DFT results

Calculations on As_Ga near the Al₂O₃/In₀.₅Ga₀.₅As(001) interface with As termination of the In₀.₅Ga₀.₅As (interface 2 (lower, As-terminated In₀.₅Ga₀.₅As (001) vs Al₂O₃), 5.4 Å into In₀.₅Ga₀.₅As, site with 4 As bonds) with HISS (remark: one site in one model; one charge is only metastable; the same calculation in HSE06 missed its lab check) yield a defect transition level (0/-1) above EV of In₀.₅Ga₀.₅As of 1.20 eV.